Computed values

Within PBEsol, Ta5Rh4Pt (P4/mmm, No. 123) (remark: without LO-TO splitting) is found to have an ω_max(Γ) of 201 cm^-1.

Within PET-MAD-S 1.6 (machine-learned potential), Au2Ag8Zn (C2/m, No. 12) (remark: without LO-TO splitting) is found to have an ω_max(Γ) of 151 cm^-1.

In2F3 (C2/m, No. 12) was studied in AM05 (remark: without LO-TO splitting), where its ω_max(Γ) equals 374 cm^-1.

Pt2GaSi (P21/m, No. 11) was studied in PET-MAD-S 1.6 (machine-learned potential) (remark: without LO-TO splitting), where its ω_max(Γ) equals 359 cm^-1.

Y3PdZn2 (P4/mmm) was studied in PBEsol (remark: without LO-TO splitting), where its ω_max(Γ) equals 175 cm^-1.

Within PET-OMat-S (machine-learned potential), Ti3AsSe3 (P63/m) (remark: without LO-TO splitting) is found to have an ω_max(Γ) of 306 cm^-1.

Within PBEsol, Pt2Zn4AlSi (P-6m2) (remark: without LO-TO splitting) is found to have an ω_max(Γ) of 388 cm^-1.

Rh2InSn (I4/mmm) was studied in WC (remark: without LO-TO splitting), where its ω_max(Γ) equals 178 cm^-1.

Within PBEsol, PbN3Br (Pnma) (remark: without LO-TO splitting) is found to have an ω_max(Γ) of 2170 cm^-1.

Within PET-OMat-S (machine-learned potential), Zr3Ga7 (C2/m) (remark: without LO-TO splitting) is found to have an ω_max(Γ) of 230 cm^-1.

Within SevenNet-0 (machine-learned potential), Pt6Cu5As (Immm, No. 71) (remark: without LO-TO splitting) is found to have an ω_max(Γ) of 215 cm^-1.

Mn2Fe5Co (P3m1) was studied in r2SCAN (remark: without LO-TO splitting), where its ω_max(Γ) equals 321 cm^-1.

Within PBEsol, TlHfS2F (P21/m, No. 11) (remark: without LO-TO splitting) is found to have an ω_max(Γ) of 511 cm^-1.

Within r2SCAN, Fe4CoPdNi2 (I4mm, No. 107) (remark: without LO-TO splitting) is found to have an ω_max(Γ) of 289 cm^-1.

Within PBEsol, MoNi3 (P63/mmc, No. 194) (remark: without LO-TO splitting) is found to have an ω_max(Γ) of 275 cm^-1.

In2AlAs2Sb (I-4m2, No. 119) was studied in PET-OMat-S (machine-learned potential) (remark: without LO-TO splitting), where its ω_max(Γ) equals 316 cm^-1.

Within SevenNet-0 (machine-learned potential), HgZn2S3 (R3m) (remark: without LO-TO splitting) is found to have an ω_max(Γ) of 300 cm^-1.

Within PET-OMat-S (machine-learned potential), Sc4AgZn (P4/mmm) (remark: without LO-TO splitting) is found to have an ω_max(Γ) of 191 cm^-1.

ordered Hg0.75Zn0.25Se0.5Te0.5 (R3m, No. 160) was studied in Stillinger-Weber (force field) (remark: without LO-TO splitting), where its ω_max(Γ) equals 295 cm^-1.

Within PET-OMAD-S (machine-learned potential), Mg5TiIr6 (Immm) (remark: without LO-TO splitting) is found to have an ω_max(Γ) of 354 cm^-1.

Within SevenNet-l3i5 (machine-learned potential), ordered RbMg0.5Cd0.5F3 (Fm-3m, No. 225) (remark: without LO-TO splitting) is found to have an ω_max(Γ) of 471 cm^-1.

Within PBEsol, PdAu2Al6 (Immm, No. 71) (remark: without LO-TO splitting) is found to have an ω_max(Γ) of 313 cm^-1.

Ti5Co6Zn (Immm) was studied in PBEsol (remark: without LO-TO splitting), where its ω_max(Γ) equals 327 cm^-1.

Within PET-OMat-S (machine-learned potential), CaPtGe (P213, No. 198) (remark: without LO-TO splitting) is found to have an ω_max(Γ) of 253 cm^-1.

Within SevenNet-l3i5 (machine-learned potential), PdNiCu2 (R-3m, No. 166) (remark: without LO-TO splitting) is found to have an ω_max(Γ) of 270 cm^-1.

Within MACE-MPA-0 (machine-learned potential), Hf5NbRh4 (P4/mmm, No. 123) (remark: without LO-TO splitting) is found to have an ω_max(Γ) of 217 cm^-1.

Y3RhPd2InSn2 (Amm2) was studied in PBEsol (remark: without LO-TO splitting), where its ω_max(Γ) equals 187 cm^-1.

Within PET-MAD-S 1.6 (machine-learned potential), SrMg2Pt (R3m) (remark: without LO-TO splitting) is found to have an ω_max(Γ) of 319 cm^-1.

CaAuGa (C2/m) was studied in PBEsol (remark: without LO-TO splitting), where its ω_max(Γ) equals 210 cm^-1.

Within MACE-MPA-0 (machine-learned potential), Hf3AuCu2Zn3 (P-62m) (remark: doubtful: it relaxed to a cell whose proportions differ from the given one's by over 8%; without LO-TO splitting) is found to have an ω_max(Γ) of 198 cm^-1.

Within SevenNet-0 (machine-learned potential), Ti2CoNi2Si4 (P3m1, No. 156) (remark: without LO-TO splitting) is found to have an ω_max(Γ) of 337 cm^-1.

Within PBEsol, LiRuO3 (R-3c, No. 167) (remark: without LO-TO splitting) is found to have an ω_max(Γ) of 695 cm^-1.